Formula; Symmetry; System; Theory; Mean density of states in a window of roughly ±0.4 eV centred on E_F [states/eV per atom]
CGe4Si3; Pm; antimony-on-germanium substitution (SbGe) (site 2 of 4), 25% Sb-doped; DFT (PBE); 0.239